Relaxed structures from a DFT study of AlH(CH3)2 adsorbed on Al-terminated Al3Ta(110) precovered with 3.6 N(CH3)2 per nm²

They can include metastable forms and reference structures, such as a clean host or a free molecule. Learned potentials proposed many of the starting structures, and made any amorphous part.

A slab (Al67C12H37N5Ta18), relaxed in rev-vdW-DF2 with the first 48 atoms held:
139
Lattice="10.8783 0 0 -2.7196 12.8247 0 0 0 27.5" pbc="T T F"
Al 1.36 2.138 6
Al 4.079 2.138 6
Al 6.799 2.138 6
Al 9.518 2.138 6
Al -1.36 6.412 6
Al 1.36 6.412 6
Al 4.079 6.412 6
Al 6.799 6.412 6
Al -1.36 10.687 6
Al 1.36 10.687 6
Al 4.079 10.687 6
Al 6.799 10.687 6
Al 0 0 7.36
Ta 2.72 0 7.36
Al 5.439 0 7.36
Ta 8.159 0 7.36
Ta 0 4.275 7.36
Al 2.72 4.275 7.36
Ta 5.439 4.275 7.36
Al 8.159 4.275 7.36
Al 0 8.55 7.36
Ta 2.72 8.55 7.36
Al 5.439 8.55 7.36
Ta 8.159 8.55 7.36
Al 1.36 2.138 8.72
Al 4.079 2.138 8.72
Al 6.799 2.138 8.72
Al 9.518 2.138 8.72
Al -1.36 6.412 8.72
Al 1.36 6.412 8.72
Al 4.079 6.412 8.72
Al 6.799 6.412 8.72
Al -1.36 10.687 8.72
Al 1.36 10.687 8.72
Al 4.079 10.687 8.72
Al 6.799 10.687 8.72
Ta 0 0 10.079
Al 2.72 0 10.079
Ta 5.439 0 10.079
Al 8.159 0 10.079
Al 0 4.275 10.079
Ta 2.72 4.275 10.079
Al 5.439 4.275 10.079
Ta 8.159 4.275 10.079
Ta 0 8.55 10.079
Al 2.72 8.55 10.079
Ta 5.439 8.55 10.079
Al 8.159 8.55 10.079
Al 1.375 2.145 11.407
Al 4.074 2.149 11.413
Al 6.798 2.134 11.436
Al 9.523 2.132 11.41
Al -1.361 6.415 11.429
Al 1.354 6.422 11.432
Al 4.089 6.427 11.431
Al 6.79 6.423 11.435
Al -1.369 10.698 11.427
Al 1.37 10.694 11.431
Al 4.072 10.699 11.442
Al 6.803 10.703 11.441
Ta 0.012 4.245 12.698
Ta 5.433 4.259 12.716
Ta 2.72 8.512 12.739
Ta 8.148 8.538 12.721
Ta 0.006 12.819 12.727
Al 0.026 0.028 12.93
Al 2.721 4.335 12.907
Ta 5.434 12.817 12.874
Al 5.415 0.027 12.956
Al -0.005 8.519 12.963
Al 5.437 8.598 12.963
Al 8.161 4.274 13.058
Al 1.412 2.191 14.098
Al 4.054 2.208 14.1
Al 6.756 2.216 14.148
Al 9.607 2.197 14.078
Al 4.089 6.444 14.147
Al 6.792 6.448 14.133
Al 9.493 6.438 14.13
Al -1.337 10.663 14.106
Al 1.339 10.663 14.119
Al 1.298 6.366 14.168
Al 4.015 10.71 14.17
Al 6.857 10.727 14.171
Al 8.189 0.583 15.636
N 2.724 2.43 15.633
N -0.09 6.405 15.68
N 5.454 6.592 15.655
N 2.635 10.783 15.665
N 8.254 10.809 15.652
H 9.524 1.796 15.772
H 2.7 4.553 15.806
H 0.346 0.082 15.885
H 5.132 0.055 15.876
H -0.245 4.297 15.896
H 5.457 8.701 15.916
H 2.757 0.37 16.031
H 5.382 4.508 15.962
H 0.033 8.492 16.015
H 2.733 8.694 16.016
H 8.154 8.721 16.003
H 7.017 3.378 16.157
C 6.949 2.297 16.35
C 2.694 3.654 16.441
C -0.334 5.206 16.507
C 5.527 5.424 16.548
C 5.47 7.78 16.518
C -2.316 11.984 16.479
C 2.39 11.97 16.492
C 2.739 1.314 16.586
C -0.04 7.556 16.589
C 2.645 9.632 16.584
C 8.25 9.658 16.57
H 5.948 2.083 16.756
H 9.525 5.239 16.942
H -1.292 11.883 16.876
H 1.397 11.89 16.966
H 1.79 3.669 17.071
H 3.568 3.688 17.113
H 6.508 5.38 17.061
H 1.845 1.344 17.236
H 3.628 1.373 17.242
H 7.668 2.159 17.176
H -0.945 7.593 17.22
H 4.593 7.777 17.187
H 6.373 7.781 17.151
H -1.689 9.637 17.15
H 1.712 9.61 17.175
H 0.385 5.163 17.343
H 4.746 5.485 17.327
H 0.834 7.479 17.261
H 3.487 9.718 17.294
H 7.418 9.744 17.291
H 3.132 12.051 17.297
H 7.885 12.056 17.338
C 5.559 12.555 17.449
H 5.711 11.464 17.453
H 9.095 0.195 18.023
H 4.642 12.771 18.015

A slab (Al67C12H37N5Ta18), relaxed in rev-vdW-DF2 with the first 48 atoms held:
139
Lattice="10.8783 0 0 -2.7196 12.8247 0 0 0 27.5" pbc="T T F"
Al 1.36 2.138 6
Al 4.079 2.138 6
Al 6.799 2.138 6
Al 9.518 2.138 6
Al -1.36 6.412 6
Al 1.36 6.412 6
Al 4.079 6.412 6
Al 6.799 6.412 6
Al -1.36 10.687 6
Al 1.36 10.687 6
Al 4.079 10.687 6
Al 6.799 10.687 6
Al 0 0 7.36
Ta 2.72 0 7.36
Al 5.439 0 7.36
Ta 8.159 0 7.36
Ta 0 4.275 7.36
Al 2.72 4.275 7.36
Ta 5.439 4.275 7.36
Al 8.159 4.275 7.36
Al 0 8.55 7.36
Ta 2.72 8.55 7.36
Al 5.439 8.55 7.36
Ta 8.159 8.55 7.36
Al 1.36 2.138 8.72
Al 4.079 2.138 8.72
Al 6.799 2.138 8.72
Al 9.518 2.138 8.72
Al -1.36 6.412 8.72
Al 1.36 6.412 8.72
Al 4.079 6.412 8.72
Al 6.799 6.412 8.72
Al -1.36 10.687 8.72
Al 1.36 10.687 8.72
Al 4.079 10.687 8.72
Al 6.799 10.687 8.72
Ta 0 0 10.079
Al 2.72 0 10.079
Ta 5.439 0 10.079
Al 8.159 0 10.079
Al 0 4.275 10.079
Ta 2.72 4.275 10.079
Al 5.439 4.275 10.079
Ta 8.159 4.275 10.079
Ta 0 8.55 10.079
Al 2.72 8.55 10.079
Ta 5.439 8.55 10.079
Al 8.159 8.55 10.079
Al 1.374 2.136 11.404
Al 4.078 2.144 11.415
Al 6.806 2.139 11.445
Al 9.531 2.133 11.399
Al -1.363 6.426 11.44
Al 1.347 6.436 11.434
Al 4.084 6.421 11.436
Al 6.79 6.415 11.44
Al 1.368 10.693 11.425
Al 4.066 10.693 11.425
Al 6.799 10.694 11.369
Al -1.365 10.692 11.49
Ta 5.435 4.241 12.724
Ta 0.016 4.265 12.685
Ta 2.713 8.53 12.744
Ta 0.017 12.786 12.743
Ta 8.173 0 12.833
Ta 8.13 8.557 12.759
Al 5.435 0.042 12.928
Al 2.726 4.317 12.921
Al 5.41 8.54 12.932
Al -0.011 8.585 12.959
Al -2.672 12.821 13.037
Al 8.161 4.292 13.061
Al 6.794 10.666 13.942
Al 9.63 2.246 14.04
Al 1.399 2.197 14.076
Al 4.043 2.161 14.107
Al 1.38 10.713 14.139
Al 4.04 10.7 14.124
Al 6.774 2.201 14.203
Al 1.33 6.371 14.153
Al 4.085 6.424 14.168
Al 6.792 6.448 14.151
Al -1.375 6.478 14.161
Al -1.39 10.639 14.378
Al 8.401 0.515 15.529
N 2.689 2.304 15.621
H 9.531 1.898 15.728
N -0.022 6.439 15.66
N 5.459 6.537 15.667
N 2.736 10.88 15.669
H 5.286 0.159 15.802
H 2.546 0.217 15.85
H -0.209 4.33 15.881
H 2.773 4.408 15.911
H 5.466 4.443 15.932
H 5.395 8.639 15.944
H 0.154 8.525 16.008
H 2.819 8.803 16.062
H 7.522 9.316 16.073
N -1.576 10.413 16.231
C 6.962 2.214 16.348
C 2.509 1.117 16.477
H 7.346 3.24 16.454
C 2.714 3.48 16.5
C -0.234 5.239 16.498
C 5.555 5.353 16.539
C 5.453 7.718 16.542
C 2.747 12.12 16.456
H 5.896 2.209 16.629
C 0.139 7.583 16.57
C 2.805 9.752 16.617
C 8.247 9.631 16.835
H 0.226 11.317 16.818
H 1.528 1.148 16.99
H 9.662 5.296 17.008
H 3.709 12.247 16.98
H 1.805 3.511 17.124
H 6.525 5.339 17.072
H 1.078 7.481 17.144
H 7.343 12.267 17.085
H 3.297 1.066 17.249
H 7.459 1.654 17.16
H 3.583 3.434 17.179
H 4.585 7.682 17.223
H 6.367 7.749 17.159
H 3.718 9.827 17.235
H 1.964 12.101 17.233
C 6.252 12.408 17.18
H 0.544 5.177 17.278
H 4.753 5.368 17.299
H -0.691 7.619 17.294
H 8.629 8.705 17.317
H 1.938 9.761 17.298
C -0.663 10.854 17.26
H 5.806 11.41 17.314
H 7.712 10.194 17.623
H -0.322 10.006 17.893
H -1.13 11.587 17.954
H 8.792 0.164 18.1

A slab (Al67C12H37N5Ta18), relaxed in rev-vdW-DF2 with the first 48 atoms held:
139
Lattice="10.8783 0 0 -2.7196 12.8247 0 0 0 27.5" pbc="T T F"
Al 1.36 2.138 6
Al 4.079 2.138 6
Al 6.799 2.138 6
Al 9.518 2.138 6
Al -1.36 6.412 6
Al 1.36 6.412 6
Al 4.079 6.412 6
Al 6.799 6.412 6
Al -1.36 10.687 6
Al 1.36 10.687 6
Al 4.079 10.687 6
Al 6.799 10.687 6
Al 0 0 7.36
Ta 2.72 0 7.36
Al 5.439 0 7.36
Ta 8.159 0 7.36
Ta 0 4.275 7.36
Al 2.72 4.275 7.36
Ta 5.439 4.275 7.36
Al 8.159 4.275 7.36
Al 0 8.55 7.36
Ta 2.72 8.55 7.36
Al 5.439 8.55 7.36
Ta 8.159 8.55 7.36
Al 1.36 2.138 8.72
Al 4.079 2.138 8.72
Al 6.799 2.138 8.72
Al 9.518 2.138 8.72
Al -1.36 6.412 8.72
Al 1.36 6.412 8.72
Al 4.079 6.412 8.72
Al 6.799 6.412 8.72
Al -1.36 10.687 8.72
Al 1.36 10.687 8.72
Al 4.079 10.687 8.72
Al 6.799 10.687 8.72
Ta 0 0 10.079
Al 2.72 0 10.079
Ta 5.439 0 10.079
Al 8.159 0 10.079
Al 0 4.275 10.079
Ta 2.72 4.275 10.079
Al 5.439 4.275 10.079
Ta 8.159 4.275 10.079
Ta 0 8.55 10.079
Al 2.72 8.55 10.079
Ta 5.439 8.55 10.079
Al 8.159 8.55 10.079
Al 1.372 2.142 11.413
Al 4.068 2.15 11.423
Al 9.517 2.139 11.427
Al -1.359 6.41 11.437
Al 1.352 6.419 11.431
Al 4.089 6.424 11.429
Al 6.789 6.42 11.441
Al -1.37 10.698 11.433
Al 1.372 10.696 11.43
Al 4.075 10.696 11.437
Al 6.805 10.697 11.437
Al 6.811 2.139 11.468
Ta 0.007 4.233 12.717
Ta 5.434 4.263 12.734
Ta 2.721 8.524 12.728
Ta 8.155 8.529 12.725
Ta 0.004 12.807 12.718
Ta 5.444 12.789 12.767
Al 0.009 0.027 12.942
Al 5.438 0.019 12.932
Al 2.723 4.31 12.94
Al -0.005 8.56 12.947
Al 5.441 8.583 12.944
Al 8.159 4.26 13.066
Al 4.074 2.144 14.137
Al 1.398 2.17 14.106
Al 1.338 6.422 14.137
Al 9.508 6.434 14.141
Al 4.081 6.457 14.133
Al -1.356 10.701 14.136
Al 1.356 10.696 14.13
Al 6.79 2.135 14.174
Al 9.533 2.144 14.156
Al 6.792 6.43 14.153
Al 4.055 10.719 14.161
Al 6.819 10.714 14.153
N 2.715 2.299 15.639
N -0.016 6.517 15.635
N 5.423 6.591 15.634
N 2.678 10.833 15.639
N 8.183 10.846 15.638
H 0.13 0.135 15.813
H 5.299 0.125 15.831
H 9.718 2.067 15.91
H -0.048 4.412 15.939
H 2.721 4.411 15.875
H -0.002 8.623 15.913
H 5.436 8.706 15.871
H 2.688 0.213 16.008
H 5.438 4.496 16.014
H 2.715 8.75 16.03
H 8.154 8.765 16.036
C 2.723 3.497 16.487
C -0.043 5.341 16.528
C -0.012 7.698 16.508
C 5.43 7.791 16.482
C 2.608 12.049 16.462
C 8.2 12.071 16.451
C 2.695 1.157 16.569
Al 8.125 2.085 16.602
C 5.377 5.446 16.564
C 2.683 9.701 16.581
C 8.175 9.718 16.584
H 7.28 12.155 17.043
H 1.837 3.501 17.143
H 3.617 3.496 17.132
H 8.042 4.683 17.132
H 4.539 7.801 17.132
H 6.318 7.789 17.135
H -1.824 12.044 17.148
H 1.703 12.02 17.091
H 3.479 12.113 17.125
H 1.8 1.211 17.213
H 3.58 1.19 17.227
H -0.939 5.37 17.164
H 0.839 5.355 17.191
H 4.443 5.477 17.151
H -0.905 7.697 17.156
H 0.876 7.683 17.163
H 1.775 9.728 17.211
H -1.804 9.753 17.226
H 7.293 9.782 17.247
H 6.215 5.505 17.273
H 3.555 9.769 17.255
H 5.377 12.382 17.528
C 8.012 3.739 17.69
C 8.061 0.585 17.91
H 7.091 3.722 18.295
H 8.862 3.727 18.395
H 7.156 0.689 18.532
H 8.925 0.726 18.585

A slab (Al67C12H37N5Ta18), relaxed in rev-vdW-DF2 with the first 48 atoms held:
139
Lattice="10.8783 0 0 -2.7196 12.8247 0 0 0 27.5" pbc="T T F"
Al 1.36 2.138 6
Al 4.079 2.138 6
Al 6.799 2.138 6
Al 9.518 2.138 6
Al -1.36 6.412 6
Al 1.36 6.412 6
Al 4.079 6.412 6
Al 6.799 6.412 6
Al -1.36 10.687 6
Al 1.36 10.687 6
Al 4.079 10.687 6
Al 6.799 10.687 6
Al 0 0 7.36
Ta 2.72 0 7.36
Al 5.439 0 7.36
Ta 8.159 0 7.36
Ta 0 4.275 7.36
Al 2.72 4.275 7.36
Ta 5.439 4.275 7.36
Al 8.159 4.275 7.36
Al 0 8.55 7.36
Ta 2.72 8.55 7.36
Al 5.439 8.55 7.36
Ta 8.159 8.55 7.36
Al 1.36 2.138 8.72
Al 4.079 2.138 8.72
Al 6.799 2.138 8.72
Al 9.518 2.138 8.72
Al -1.36 6.412 8.72
Al 1.36 6.412 8.72
Al 4.079 6.412 8.72
Al 6.799 6.412 8.72
Al -1.36 10.687 8.72
Al 1.36 10.687 8.72
Al 4.079 10.687 8.72
Al 6.799 10.687 8.72
Ta 0 0 10.079
Al 2.72 0 10.079
Ta 5.439 0 10.079
Al 8.159 0 10.079
Al 0 4.275 10.079
Ta 2.72 4.275 10.079
Al 5.439 4.275 10.079
Ta 8.159 4.275 10.079
Ta 0 8.55 10.079
Al 2.72 8.55 10.079
Ta 5.439 8.55 10.079
Al 8.159 8.55 10.079
Al 1.372 2.142 11.427
Al 4.069 2.143 11.428
Al 6.798 2.143 11.407
Al 9.519 2.143 11.407
Al -1.355 6.421 11.435
Al 1.351 6.422 11.442
Al 4.087 6.418 11.44
Al 6.795 6.42 11.434
Al -1.365 10.7 11.44
Al 1.369 10.693 11.444
Al 4.073 10.692 11.434
Al 6.804 10.697 11.43
Ta 0 4.247 12.738
Ta 5.44 4.246 12.736
Ta 8.157 8.55 12.727
Ta 0.003 12.81 12.728
Ta 2.722 8.518 12.753
Ta 5.438 12.806 12.781
Al 0.01 0.013 12.913
Al 5.43 0.004 12.922
Al 2.72 4.298 12.941
Al -0.001 8.583 12.969
Al 5.441 8.564 12.954
Al 8.159 4.304 13.053
Al 6.806 2.143 14.026
Al 9.51 2.146 14.027
Al 1.376 2.143 14.14
Al 4.066 2.14 14.14
Al -1.371 6.467 14.134
Al 6.815 6.464 14.134
Al 4.063 10.698 14.15
Al 6.813 10.706 14.143
Al 1.33 6.413 14.175
Al 4.106 6.411 14.174
Al -1.37 10.739 14.17
Al 1.372 10.733 14.176
N 2.72 2.304 15.659
N -0.058 6.515 15.669
N 5.498 6.502 15.664
N 2.757 10.882 15.676
N 8.121 10.912 15.664
H -0.044 0.208 15.797
H 5.492 0.178 15.819
H -0.171 4.412 15.928
H 2.718 4.422 15.867
H 5.607 4.397 15.914
H 2.723 0.212 16.03
H 0.027 8.618 15.952
H 5.415 8.601 15.962
H 2.718 8.803 16.08
H 8.156 8.838 16.084
C 8.006 12.151 16.445
C 2.718 3.517 16.494
C -0.233 5.33 16.53
C 5.674 5.311 16.519
C -0.032 7.694 16.547
C 2.868 12.117 16.464
C 2.724 1.157 16.592
C 5.471 7.673 16.55
C 2.747 9.756 16.628
C 8.127 9.795 16.625
H 7.018 12.199 16.94
H 6.667 5.333 17.011
H 9.656 5.356 17.028
H 3.85 12.158 16.973
H 1.825 3.533 17.141
H 3.608 3.535 17.145
H 1.836 1.197 17.245
H 3.617 1.198 17.238
H 6.184 2.367 17.16
H 10.136 2.39 17.169
H 0.84 7.65 17.223
H 4.598 7.625 17.225
H -0.942 7.731 17.171
H 6.379 7.705 17.177
H -2.1 12.187 17.232
H 2.085 12.154 17.241
H 0.541 5.304 17.318
H 4.904 5.285 17.31
H 1.866 9.822 17.292
H 3.65 9.783 17.265
H 7.224 9.829 17.261
H -1.871 9.865 17.291
C 6.443 2.263 18.229
C 9.875 2.277 18.238
Al 8.163 1.335 18.426
H 6.475 3.283 18.644
H -0.173 1.739 18.721
H 5.617 1.719 18.713
H 9.834 3.295 18.658
H 5.448 12.621 18.877

A slab (Al67C12H37N5Ta18), relaxed in rev-vdW-DF2 with the first 48 atoms held:
139
Lattice="10.8783 0 0 -2.7196 12.8247 0 0 0 30" pbc="T T F"
Al 1.36 2.138 6
Al 4.079 2.138 6
Al 6.799 2.138 6
Al 9.518 2.138 6
Al -1.36 6.412 6
Al 1.36 6.412 6
Al 4.079 6.412 6
Al 6.799 6.412 6
Al -1.36 10.687 6
Al 1.36 10.687 6
Al 4.079 10.687 6
Al 6.799 10.687 6
Al 0 0 7.36
Ta 2.72 0 7.36
Al 5.439 0 7.36
Ta 8.159 0 7.36
Ta 0 4.275 7.36
Al 2.72 4.275 7.36
Ta 5.439 4.275 7.36
Al 8.159 4.275 7.36
Al 0 8.55 7.36
Ta 2.72 8.55 7.36
Al 5.439 8.55 7.36
Ta 8.159 8.55 7.36
Al 1.36 2.138 8.72
Al 4.079 2.138 8.72
Al 6.799 2.138 8.72
Al 9.518 2.138 8.72
Al -1.36 6.412 8.72
Al 1.36 6.412 8.72
Al 4.079 6.412 8.72
Al 6.799 6.412 8.72
Al -1.36 10.687 8.72
Al 1.36 10.687 8.72
Al 4.079 10.687 8.72
Al 6.799 10.687 8.72
Ta 0 0 10.079
Al 2.72 0 10.079
Ta 5.439 0 10.079
Al 8.159 0 10.079
Al 0 4.275 10.079
Ta 2.72 4.275 10.079
Al 5.439 4.275 10.079
Ta 8.159 4.275 10.079
Ta 0 8.55 10.079
Al 2.72 8.55 10.079
Ta 5.439 8.55 10.079
Al 8.159 8.55 10.079
Al 1.364 2.146 11.431
Al 6.808 2.143 11.446
Al 9.511 2.141 11.435
Al 4.074 2.151 11.442
Al -1.36 6.418 11.408
Al 1.361 6.419 11.407
Al 4.092 6.417 11.426
Al 6.788 6.418 11.427
Al -1.363 10.695 11.435
Al 1.365 10.697 11.437
Al 4.07 10.697 11.444
Al 6.806 10.693 11.442
Ta 2.718 0.002 12.732
Ta 5.442 4.26 12.73
Ta 2.72 8.522 12.74
Ta 8.159 8.521 12.737
Ta -0.001 4.259 12.773
Ta 5.441 12.794 12.759
Al 2.728 4.288 12.912
Al 8.152 4.282 12.921
Al 5.439 8.571 12.942
Al 0.001 0.009 12.963
Al 5.438 0.035 12.975
Al 0.001 8.577 13.054
Al -1.353 6.417 14.029
Al 1.349 6.418 14.028
Al 1.371 2.159 14.145
Al 4.097 6.413 14.14
Al 6.785 6.414 14.139
Al -1.345 10.732 14.138
Al 1.348 10.738 14.138
Al 4.064 2.196 14.178
Al 6.818 2.191 14.185
Al 9.507 2.152 14.15
Al 4.048 10.684 14.179
Al 6.829 10.677 14.181
N 8.213 2.349 15.685
N 2.666 2.38 15.675
N 5.438 6.577 15.661
N 2.655 10.781 15.68
N 8.223 10.756 15.68
H 2.666 4.502 15.803
H 8.226 4.471 15.83
H 5.464 0.061 15.948
H 8.325 8.649 15.938
H 5.409 8.696 15.859
H 10.863 0.031 15.971
H 5.458 4.486 16.04
H 2.531 8.679 15.953
H 2.711 0.307 16.092
H 8.164 0.269 16.085
C 2.539 3.623 16.452
C 8.342 3.586 16.473
C 5.424 7.793 16.489
C 2.481 9.601 16.549
C 8.396 9.567 16.538
C 2.686 11.966 16.55
C 8.201 1.222 16.635
C 2.676 1.263 16.634
C 5.454 5.435 16.598
C 8.197 11.929 16.563
H 1.541 3.69 16.924
H 9.337 3.643 16.953
H -1.488 9.587 17.03
H 4.534 7.801 17.14
H 6.316 7.825 17.137
H 1.495 9.638 17.056
H 3.301 3.658 17.25
H 6.35 5.485 17.241
H 3.56 11.927 17.224
H 7.322 11.886 17.236
H -1.774 11.962 17.191
H 1.778 12.011 17.177
H 9.107 1.238 17.268
H 1.769 1.289 17.266
H 3.553 1.336 17.303
H 7.323 1.29 17.303
H 7.574 3.621 17.266
H 4.568 5.469 17.255
H 7.628 9.549 17.332
H 3.261 9.577 17.33
H 9.394 6.698 18.026
C 8.924 6.666 19.025
H 7.987 7.241 18.975
H 8.659 5.609 19.2
Al -0.724 7.312 20.413
H 0.681 6.568 20.599
H 8.765 9.303 21.35
H -0.368 9.611 21.506
C -1.146 8.833 21.575
H -1.164 8.521 22.633
